Calculated properties

Q: What does r²SCAN give for the point defect Pd_Al in ordered In0.25Al0.75As [#215] (ordered alloy)?
A: The palladium Bader net charge at a total defect charge of +1 is -0.06 e and the palladium Bader net charge at a total defect charge of 0 is -0.06 e.